Calculated properties

When a 2D slab of ordered Zr<sub>0.5</sub>Ti<sub>0.5</sub>SnS<sub>4</sub> (+3% biaxial strain in its plane) is calculated with HSE06, the ionization potential is 7.31 eV.
When a 2D slab of SSeW (+0.8% biaxial strain in its plane) is calculated with PBEsol+SOC (remark: doubtful), the ionization potential is 4.92 eV.
We ran PBEsol on a 2D slab of SeSn and found that its ionization potential is 4.10 eV.
We ran HSE06@PBE on a 2D slab of GaTe and found that its ionization potential is 5.67 eV.
When a sheet of Sb2Te3 (+1.6% uniaxial strain along a shortest lattice vector) is calculated with LDA, the ionization potential is 5.13 eV.
When a 2D slab of SSeSn is calculated with PBEsol, the ionization potential is 6.15 eV.
We ran PBE on a sheet of WTe2 and found that its ionization potential is 4.69 eV.
When a 2D slab of Br<sub>6</sub>PbZr (+1.5% biaxial strain in its plane) is calculated with LDA, the ionization potential is 7.03 eV.
When a 2D slab of PtS<sub>4</sub>Zr (+2% uniaxial strain in its plane, at right angles to a shortest lattice vector, other dimensions held) is calculated with HSE06@PBE, the ionization potential is 6.52 eV.
We ran HSE06 on a 2D slab of GeSSe<sub>2</sub>TeZn<sub>3</sub> and found that its ionization potential is 5.51 eV.
When a 2D slab of As<sub>2</sub>Se<sub>3</sub> is calculated with r2SCAN, the ionization potential is 5.37 eV.
We ran PBE on a 2D slab of PtSe<sub>2</sub> and found that its ionization potential is 5.73 eV.
We ran HSE06@PBE on a 2D slab of ordered GaSe<sub>0.5</sub>S<sub>0.5</sub> (+4% biaxial strain in its plane) (remark: doubtful) and found that its ionization potential is 6.23 eV.
When a 2D slab of ordered Ge<sub>0.5</sub>Sn<sub>0.5</sub>SSe is calculated with r2SCAN, the ionization potential is 6.24 eV.
When a 2D slab of SnTe (-1.5% uniaxial strain in its plane, at right angles to a shortest lattice vector) is calculated with PBE (remark: doubtful: the k-points may have missed a band edge, or a crossing of bands), the ionization potential is 4.02 eV.
We ran HSE06@PBE on a 2D slab of MoS<sub>2</sub> (+1.2% biaxial strain in its plane) and found that its ionization potential is 6.05 eV.